InGa2AlSb4 (Pmm2) by DD-RSH-CAM → calculated smallest direct gap 0.803 eV
MgCd3SeTe3 (P3m1) by PBEsol+D3(BJ) → calculated smallest direct gap 0.602 eV